Calculated properties

DFT-PBE run on Zn2STe (P3m1), +1.12% shear, axes [1-100] and [11-20] finished: conduction-band effective mass = 0.11 m_0
DFT-PBEsol run on NbScLi4N4 (P2/m), uniaxial [100] strain of -1% finished: conduction-band effective mass = 0.59 m_0
DFT (r2SCAN) run on Cs2ZnBr4 (Pnma), +0.5% uniaxial strain along [010] finished: conduction-band effective mass = 0.38 m_0
DFT (r2SCAN) run on PbGeO2 (Cm), lattice parameters set to SnGeO2 values finished: conduction-band effective mass = 0.50 m_0
PBE+D3(BJ) run on In2PBr (R3m) finished: conduction-band effective mass = 0.19 m_0
r²SCAN+SOC run on Hf2PbBaO6 (P4/mmm), ε_biax = -2.4% in the (001) plane finished: conduction-band effective mass = 0.86 m_0
DFT (LDA) run on BaGeO3 (P63mc) finished: conduction-band effective mass = 0.35 m_0
GLLB-SC run on Zn2SSe (P-4m2), ε_biax = +1.5% in the (110) plane finished: conduction-band effective mass = 0.15 m_0
DFT-PBE run on CaCdHg6S8 (P-42m), at 4 GPa finished: conduction-band effective mass = 0.06 m_0
PBE+D3 run on Ruddlesden-Popper SnSr2O4 (I4/mmm), ε_biax = -2% in the (100) plane finished: conduction-band effective mass = 0.37 m_0
mBJ run on RbSO2F (P21/m), ε_biax = +1% in the (001) plane (remark: doubtful) finished: conduction-band effective mass = 2.01 m_0
DFT (LDA) run on AlIn2N3 (P-3m1), at 8 GPa finished: conduction-band effective mass = 0.27 m_0
DFT-PBEsol run on Y3In2N5 (R-3m) finished: conduction-band effective mass = 0.31 m_0
DFT-PBEsol run on Al2LuLaO6 (P4/mmm), at 4.5 GPa finished: conduction-band effective mass = 0.49 m_0
GLLB-SC run on Zn2SeTe (P3m1) finished: conduction-band effective mass = 0.11 m_0
PBE+D3(BJ) run on Hf3ZrSe8 (C2/m), +2% biaxial strain in the (100) plane (remark: doubtful: the gap is so narrow that the bands may be inverted) finished: conduction-band effective mass = 0.48 m_0
DFT-PBEsol run on periclase (MgO), biaxially strained by +2.4% in the (001) plane, cell otherwise fixed finished: conduction-band effective mass = 0.33 m_0
DFT-PBE run on NbPb2ScO6 (Pmm2) (remark: doubtful) finished: conduction-band effective mass = 0.94 m_0
DFT-PBE run on ZnHg2Te3 (C2) finished: conduction-band effective mass = 0.23 m_0
DFT (r2SCAN) run on SnSi2O6 (C222), ε_biax = +1.5% in the (100) plane finished: conduction-band effective mass = 0.62 m_0
DFT-PBEsol run on Ca2Mg2OF6 (Pmmn), +2% biaxial strain in the (001) plane finished: conduction-band effective mass = 0.50 m_0
DFT (r2SCAN) run on AlGaInN3 (P63mc) finished: conduction-band effective mass = 0.17 m_0
DFT-PBEsol run on Pb5S2Se3 (R-3m) (remark: doubtful) finished: conduction-band effective mass = 0.12 m_0
DFT (r2SCAN) run on Nb2O5 (Pbam), uniaxial [010] strain of +0.5% (remark: doubtful) finished: conduction-band effective mass = 1.06 m_0; vs experiment: unstrained Nb2O5 (phase not stated): electron mass = 3 m_e (density-of-states)